Compound  Space group  System  Functional  Remark  Result
bilayer of GaSe-type Ga2SSe (Se-Ga-Ga-S from the bottom) on H-MoTe2 in AbA AccA stacking  -  sites lettered from the bottom, anions in capitals, strained to a common lattice  rev-vdW-DF2  not checked against measurements; sensitive to the choice of valence shells  energy relative to AbA BaaB stacking 73.97 meV per unit cell; interlayer gap Δz between the interfacial atomic planes 3.969 Å
hydroxylated (101) face of α-cristobalite SiO2 with 4.9 OH nm⁻² present as single silanols  -  band of the twist of SiH2 bonded to two O (one mode per cell) at the reacting site after the step O-SiH3* + H2O → O-SiH2(OH)* + H2 (earlier: SiH3(NiPr2) binds at O-H and loses NiPr2 as HNiPr2), 1.6 nm² cell  DFT-PBEsol  such values missed their lab check in r2SCAN+rVV10; the product may have lower forms  vibrational frequency in the harmonic approximation 740 cm⁻¹
Cl-terminated Si0.5Ge0.5(001)-(2×1) at the in-plane lattice parameter of Si (−2.0% strain)  -  reaction SiCl2(g) + Cl* → SiCl3* (insertion in a surface bond) at a surface Si atom, 2.36 nm² cell  transition-state theory on ωB97M-V//r²SCAN+rVV10  not checked against measurements; one random arrangement of the alloy  log10 of the rate constant in s⁻¹ from the adsorbed state at 800 °C 9.1
amorphous InGaZnO4 of low density (5.24 g/cm³)  -  Zn atom (bonded to 4 O at 1.87 to 2.14 Å), defect-free, quenched sample 3  HSE06 on r²SCAN geometries  such values missed their lab check; a learned potential made the glass  nuclear quadrupole coupling constant C_Q of ⁶⁷Zn 30.2 MHz
SnF4 surface with (001) orientation  -  reaction Sn(CH3)2* + F* + Al(CH3)3(g) → Sn(CH3)3* + AlF(CH3)2(g) at a top Sn atom (originally bonded to 6 F), 1.65 nm² cell  HSE06-D3(BJ)//r²SCAN+rVV10  not checked against measurements; a state may be metastable  ΔE_uptake of the ligand -0.45 eV
reaction Al(N(CH3)2)(C2H5)* → Al(N(CH3)2)* + C2H5* on Al/Sc-terminated Al3Sc(111)  -  -  harmonic transition-state theory on RPBE//rev-vdW-DF2  -  decadic logarithm of the forward rate coefficient in s⁻¹ at 200 °C 0.4; decadic logarithm of the forward rate coefficient in s⁻¹ at 300 °C 2.6; decadic logarithm of the forward rate coefficient in s⁻¹ at 400 °C 4.2; log10 of the reverse rate constant in s⁻¹ at 300 °C, per site at unit coverages 5.3
adlayer of PtCp on Pt(111)  -  1.29 nm² cell  RPBE//rev-vdW-DF2  not checked against measurements  mean reaction energy per adsorbate for forming the adlayer from Pt(s), CH4(g) and H2(g), at 0.8 nm⁻² 6.15 eV; mean reaction energy per adsorbate for forming the adlayer from Pt(s), CH4(g) and H2(g), at 3.1 nm⁻² 6.93 eV; mean reaction energy per adsorbate for forming the adlayer from Pt(s), CH4(g) and H2(g), at 5.4 nm⁻² 7.88 eV
hydrogen interstitial (H_i) in amorphous Ga-Zn oxide with Ga:Zn = 5:1  -  mean over sites, Fermi level at the conduction band minimum, against ½H2  HISS  a learned potential made the glass; not checked against measurements; some of its traps are shallow in r2SCAN, and may ionise in a larger cell  charged-state formation energy (q = -1) 0.07 eV
single Rh adatom at an Sn-substituted B-type step of Rh(111), with every second edge atom replaced by Sn  -  -  DFT-PBEsol  the same calculation in r2SCAN+rVV10 missed its lab check on metal adatoms; the adatom is metastable, as it's lower once it enters or rearranges the surface; the added element's arrangement is assumed  step-foot adsorption energy, E_ads = E(slab+atom) − E(slab) − E(atom) -5.881 eV
short-circuited capacitor of tetragonal P4mm BaTiO3(001) with Co-terminated CoAl(001) electrodes  -  16 cation planes thick, ending in TiO2 below and BaO above, CsCl-type CoAl strained to fit the film, abrupt single-domain model  LDA on r²SCAN+rVV10 geometries  not checked against measurements  E_up − E_down per unit area 0.06 J/m2
gas-phase reaction [InPh3]2 → 2 InPh3  -  -  r²SCAN-D4//PBE0-D3(BJ)  not checked against measurements  dissociation enthalpy at 298 K 92.7 kJ/mol
a regular In-O bond near the interface of amorphous Al2O3 on amorphous InGaZnO4  -  3.3 Å into the amorphous InGaZnO4 from interface 2, total charge 0, reaction: In-O + HF → In-F + H-O  DFT-r2SCAN  one path at one site in one model; the start was held apart, and is no minimum; the start is hardly a minimum; more than one step, with one saddle converged; the path dips below its start; not checked against measurements  forward reaction barrier 0.00 eV
gas-phase reaction Ge(NEt2)4 + NH3 → Ge(NH2)(NEt2)3 + HNEt2  -  -  ωB97M(2)//PBE0-D3(BJ)  not checked against measurements; the barrier from the reactants' complex may be much higher  one-step activation enthalpy at 298 K relative to the separated reactants 145.2 kJ/mol
one Mo adatom on free-standing monolayer h-BN with a four-atom hole (one N and its three neighbours) whose 6 rim atoms each carry one H  -  at the transition state for passing through  r²SCAN+rVV10  -  structural deformation energy of the sheet 1.61 eV
surface reaction Al(CH3)(ads) + H(ads) → Al(ads) + CH4(ads) on W(110)  -  -  harmonic transition-state theory on rev-vdW-DF2  this method missed its lab check on barriers  log10 of the forward reaction rate per site in s⁻¹ at unit coverages and 200 °C -7.9; log10 of the forward reaction rate per site in s⁻¹ at unit coverages and 300 °C -4.2; log10 of the forward reaction rate per site in s⁻¹ at unit coverages and 400 °C -1.7; log10 of the reverse rate constant in s⁻¹ at 300 °C, per site at unit coverages 1.8
NiAl  Pm-3m  interstitial B, most stable site, B next to 2 Ni and 4 Al, B taken from B2H6 with release of H2  DFT-r2SCAN  not checked against measurements  solution energy without ZPE correction 3.06 eV; zero-point-corrected energy of solution ΔE_sol 2.74 eV
the first transition state in the aqueous oxidation of the Si-Ge bond of Si(OH)3-GeH3 (a cluster model of SiGe) by H2O2  -  3 further explicit waters, etchant at 1 mol/L, multistep oxidation; at this point: Si-O forms and H transfer  B3LYP-D4/C-PCM  -  Si–Ge distance to the leaving group 2.404 Å; magnitude of the imaginary vibrational frequency 473 cm⁻¹; Si-O distance (forming bond) 2.004 Å; angle θ between the incipient bond and the bond to the leaving group (LG) 84 deg
one W atom on free-standing graphene with a divacancy whose 4 rim atoms are alternately substituted by N and O  -  -  r²SCAN+rVV10  this method missed its lab check  energy of the transition state for crossing the sheet, with the free atom as zero -2.97 eV; E_TS for penetration vs. bulk W 5.39 eV; transition-state energy of through-layer migration, adatom on the pristine layer as reference -2.38 eV
Ru(0001), with a quarter layer of O in hcp hollows (2×2)  -  surface Ru atom (bonded to H and 9 Ru; 1.2 Å below the adsorbate-free surface's top heavy atom) beside reacted AlH3(NMe3) (split into C3H11AlN (on O and Ru) and H (on Ru)), coverage 0.99 per nm²  RPBE ΔSCF on r²SCAN+rVV10 geometries  its lab check passed, but had no case like this; other products may be lower  BE(Ru 3d5/2) relative to the Fermi edge with single-line experimental calibration 279.51 eV; Ru 3d5/2 core-level shift with respect to the substrate line -0.48 eV
reaction cyclo[CCCHCHCH]* → CHCHCHCC* on Ni/Si-terminated NiSi(111) precovered with 13.0 Si per nm²  -  1.16 nm² cell  harmonic transition-state theory on r²SCAN+rVV10//rev-vdW-DF2  the same calculation in rev-vdW-DF2 missed its lab check on clean surfaces' barriers; the surface itself rearranges  decadic logarithm of the forward rate coefficient in s⁻¹ at 200 °C -11.5; decadic logarithm of the forward rate coefficient in s⁻¹ at 300 °C -7.2; decadic logarithm of the forward rate coefficient in s⁻¹ at 400 °C -4.2; log10 of the reverse rate coefficient in s⁻¹ at 300 °C 2.4
the aqueous cleavage of the Zr-O bond of Zr(OH)3-OZr(OH)3 (a cluster model of ZrO2) by H2SO4  -  3 further explicit waters, etchant at 1 mol/L, its parts already together, a path on which the metal first binds the new group  ωB97M-V/SMD//B3LYP-D4  this method missed its lab check; the change with temperature is unreliable; the metal has fewer neighbors than in many solids, so may react far more easily than its film; the metal may hold too few waters; ωB97M-V's barriers on metals are below measured ones; forms with a further bridge, which can be much lower, were left out  Δ‡G at 80 °C (greatest increase from the reactants or any preceding local minimum) 51.0 kJ/mol; log₁₀(k_TST/s⁻¹) per bond (80 °C, [preassociated etchant] = 1 M) 5.3; Δ‡G at 160 °C (greatest increase from the reactants or any preceding local minimum) 51.2 kJ/mol; log₁₀(k_TST/s⁻¹) per bond (160 °C, [preassociated etchant] = 1 M) 6.8
an adlayer of Cp on Hf/N-terminated HfN(100)  -  1.03 nm² cell  rev-vdW-DF2  the program warned about an electronic state  Φ at 2.9 adsorbates per nm² 3.69 eV; mean net charge per adsorbate from Bader analysis, coverage 2.9 per nm² -0.64 e; Φ at 3.9 adsorbates per nm² 4.19 eV; mean net charge per adsorbate from Bader analysis, coverage 3.9 per nm² -0.62 e
In-Ga-O in the amorphous phase (In:Ga at. ratio 2:1)  -  Ga atom (neighbours O at 1.81, 1.83, 1.85 and 1.88 Å; nearest metal In at 3.20 Å; 3.94 Å from the defect) at an O vacancy (charge +2; the missing O was bonded to 3 In and 1 Ga; nearest metals Ga at 2.1 Å, In at 2.4 Å, In at 2.6 Å, Ga at 3.2 Å and In at 3.3 Å)  LAK on r²SCAN geometries  such values missed their lab check; a learned potential made the glass  ⁷¹Ga NMR quadrupolar coupling parameter C_Q -11.2 MHz; asymmetry parameter of the nuclear quadrupole interaction 0.52
aqueous cleavage of the Si-O bond of Si(C2H5)(OH)2-OSiH3 (a cluster model of a low-k film or a silane's monolayer) by acid hydrolysis with H3O⁺  -  3 further explicit waters, etchant at 1 mol/L, associative path  ωB97M-V/SMD//B3LYP-D4  this method missed its lab check; the change with temperature is unreliable; probably too high, as the hydronium must stay beside the bond  Δ‡G at 80 °C (greatest increase from the reactants or any preceding local minimum) 102.4 kJ/mol; log10 of the Eyring rate constant per bond (s⁻¹) at 80 °C and 1 M etchant -2.3; Δ‡G at 160 °C (greatest increase from the reactants or any preceding local minimum) 118.9 kJ/mol; log10 of the Eyring rate constant per bond (s⁻¹) at 160 °C and 1 M etchant -1.4